Calculated properties

monoclinic hafnium dioxide (P2₁/c), pair made of a sulfur-on-oxygen substitution and a carbon-on-oxygen substitution, charge -1, spin 1/2, on the O site with 4 Hf at a mean 2.20 Å and the O site with 3 Hf at a mean 2.08 Å, about C1 symmetry, nucleus: Hf with 6 O at 2.10 to 2.23 Å, 1 C at 2.20 Å and 1 S at 3.02 Å, 2.2 Å from the atom with the most spin by r²SCAN on HSE06 geometries (remark: this charge is never the stable one; the isotropic part lacks core polarization) => A_iso(¹⁷⁷Hf) -9.14 MHz, dipolar ¹⁷⁷Hf hyperfine coupling constant T (A∥ = a_iso + 2T) 0.94 MHz